Computed values

| crystal | symmetry | case | functional | remark | result |
|---|---|---|---|---|---|
| metallic silver | Fm-3m, No. 225 | selenium replacing silver at the intrinsic stacking fault on the (111) plane | RPBE on rescaled r²SCAN geometries (VASP) | not checked against measurements | segregation energy at the site closest to the fault plane (negative = bound) -0.035 eV |
| aluminium nitride | - | H<sub>i</sub>-Va<sub>Al</sub> pair, charge state -1, total spin 1/2, point group approx. Cs | HSE06 | - | total aluminum spin population 0.00 electrons; total hydrogen spin population 0.01 electrons; total nitrogen spin population 0.99 electrons |
| Ti(NMe2)4 adsorbed on Si(100)-(2×1), with one F on each dimer atom | - | associative (non-dissociative) adsorption at 0.85 nm⁻² | RPBE-D3//r²SCAN+rVV10 | not checked against measurements; partly dissociated, with a bond stretched by over 18%; at best metastable, as a reacted form is lower in r2SCAN+rVV10 | adsorption energy (negative if bound) -0.89 eV |
| the reaction CH3C(O)CC(CH3)O* → CH3CCC(CH3)O* + O* on Al/Ni-terminated NiAl(110) | - | - | r²SCAN+rVV10//rev-vdW-DF2 | the same calculation in rev-vdW-DF2 missed its lab check | forward activation barrier from the adsorbed reactant 0.66 eV |